DFT results

The (100) surface of Cd3Hg2S4Se (space group I-4m2) (4.2 Å film) was studied in PET-MAD-S 1.6+D3(BJ) (machine-learned potential), where its specific surface energy equals 0.41 J/m^2. The (010) surface of Sc5ZrSb6 (space group C2/m) (12.3 Å film) was studied in PBEsol, where its near-Fermi-level density of states (DOS, window half-width ≈ 0.2 eV) equals 0.400 states/eV per atom. Within SG4, S_P in hexagonal ZrHfAsP (space group P-6m2) (1 in 8) (remark: doubtful: it includes the strain energy of another functional's geometry) is found to have a substitutional energy of -0.12 eV. The (11-20) surface of rhombohedral MoCo2Si3 (space group R3m) (3.8 Å film) was studied in PBEsol, where its calculated E_gap equals 0.00 eV. Within r2SCAN+SOC, Ne_i^{0} in tetragonal Sn3AlLa12 (space group P4/mmm) (32-atom cell) is found to have a near-Fermi-level density of states (DOS, window half-width ≈ 0.4 eV) of 1.044 states/eV per atom. The (010) surface of monoclinic GaBiSe3 (space group P2_1/m) (15.6 Å film) was studied in PBEsol (remark: doubtful: the cells may differ in a second way, such as a distortion that only some of them made, so their differences needn't come from the stated change), where its IP equals 5.24 eV. Within PBEsol, Cu_Al^{0} in cubic Al4CuNi3 (space group Im-3m) (32-atom cell) is found to have a near-Fermi-level density of states (DOS, window half-width ≈ 0.4 eV) of 0.373 states/eV per atom. The (001) surface of monoclinic MoV10 (space group C2/m) (11.2 Å film) was studied in r²SCAN, where its mean nearest-neighbour distance equals 2.453 Å, its film thickness t from the outermost nuclear positions equals 10.08 Å and its shortest interatomic contact equals 2.317 Å. Within vdW-DF3-opt2, V_Se^{0} (4-fold site) in triclinic Bi2Se3 (space group P-1) (30-atom cell) is found to have a calculated width of the largest electronic gap close to EF of 0.579 eV and a calculated ε(lowest unoccupied) − ε(highest occupied) of 0.579 eV. In the lab, undoped Bi2Se3 (phase not stated) shows a band gap of 0.3 eV (direct). Within SevenNet-l3i5+D3(BJ) (machine-learned potential), V_La^{0} (site 2 of 3) in monoclinic LuLa3O6 (space group Pm) (30-atom cell, from the pure elements) is found to have an E_form of 10.83 eV. The (0001) surface of hexagonal AmCl3 (space group P6_3/m) (6.2 Å film) was studied in r²SCAN (remark: doubtful: it includes the strain energy of another functional's geometry), where its specific surface energy equals 0.38 J/m^2. Within PBEsol, the (110) surface of tetragonal NpCl4 (space group I4_1/amd) (11.6 Å film) is found to have a specific surface energy of 0.14 J/m^2. Within PBEsol, Cl substituting for S in a sheet of SrS2O6 (25% Cl) is found to have a net spin magnetisation per cell of 1 μ_B and a maximum atom-resolved spin moment of 0.162 μ_B. tetragonal ZrPdSb2 (space group P4/nmm) was studied in PBEsol, where its ΔEf equals -0.61 eV per atom. A (110) film of AlNi2Ta (about 13 Å thick) was studied in r²SCAN, where its calculated E_gap equals 0.00 eV. Au_Zn (site 2 of 3) in tetragonal Zn4PdPt3Ca2 (space group P-4m2) (1 in 16) was studied in r²SCAN, where its lattice parameter a equals 4.151 Å, its lattice parameter c equals 10.73 Å, its doped-site bond distance d_avg, averaged over the 4 nearest neighbours equals 2.693 Å and its lattice volume change on a per-atom basis equals 0.423 %. Within evGW0@r2SCAN, Rh_Cd^{0} in spinel Rh2CdO4 (28-atom cell) is found to have a calculated width of the largest electronic gap close to EF of 1.361 eV and a calculated ε(lowest unoccupied) − ε(highest occupied) of 1.361 eV. Within LDA, RuInI6 (space group C2) is found to have a magnetic moment of 0.12 μB per atom. tetragonal VTaSi2As2 (space group P4mm) was studied in WC, where its near-Fermi-level density of states (DOS, window half-width ≈ 0.4 eV) equals 0.301 states/eV per atom. Within r²SCAN, As_Sc^{0} in tetragonal ScAsTe (space group P4/nmm) (24-atom cell, from the pure elements) (remark: doubtful) is found to have an E_form of 4.67 eV. rhombohedral Al7As2Sb5 (space group R3m) was studied in HSE06, where its calculated width of the largest electronic gap close to EF equals 1.061 eV and its calculated ε(lowest unoccupied) − ε(highest occupied) equals 1.061 eV. Cr_i^{0} in rhombohedral AlCr3Zn2Se8 (space group R-3m) (28-atom cell) was studied in r²SCAN, where its maximum atomic displacement in the host lattice equals 0.307 Å. Within HSE06, AgAl (space group I4mm) is found to have a near-Fermi-level density of states (DOS, window half-width ≈ 0.4 eV) of 0.317 states/eV per atom. rhombohedral Ta15Ba2O32 (space group R-3) was studied in MACE-MPA-0 (machine-learned potential), where its Hill-averaged shear modulus GH equals 65.91 GPa, its E_VRH equals 169.9 GPa, its single-crystal elastic constant C11 equals 228.6 GPa, its single-crystal elastic constant C12 equals 82.30 GPa, its single-crystal elastic constant C13 equals 98.26 GPa and its single-crystal elastic constant C33 equals 195.3 GPa. Within AM05, the (100) surface of orthorhombic ordered Sb2Se0.5Te2.5 (space group Imm2) (8.7 Å film) is found to have a near-Fermi-level density of states (DOS, window half-width ≈ 0.2 eV) of 0.375 states/eV per atom. La_Cu^{0} in A-site-ordered perovskite Cu3Fe4LaO12 (40-atom cell, from the pure elements) was studied in PBEsol (remark: doubtful), where its E_form equals -4.98 eV. Within HISS+SOC, a (010) film of AuYSrSe3 (about 8 Å thick (on the ordered crystal's own axes), with Te for the outermost Se) is found to have a calculated E_gap of 1.99 eV. Within HISS, the (001) surface of orthorhombic Au2RbPSe4 (space group I222) (13.1 Å film) is found to have an EA of 3.21 eV. Within LDA, the (001) surface of tetragonal Hf2Sb (space group I4/mmm) (9.4 Å film) is found to have a near-Fermi-level density of states (DOS, window half-width ≈ 0.2 eV) of 1.464 states/eV per atom. Within r2SCAN+D3(BJ)-ATM, monoclinic Sc3LaI4Br4 (space group Cm) is found to have a cell volume per atom of 32.3 Å³/atom. Ag_Bi^{0} in tetragonal BiAgLa2 (space group P4/mmm) (32-atom cell, from the pure elements) was studied in PET-MAD-S 1.6 (machine-learned potential), where its E_form equals 1.79 eV. Within SOGGA, the (110) surface of tetragonal ZnCo3 (space group P4/mmm) (8.9 Å film) is found to have a magnetic moment of 1.16 μB per atom.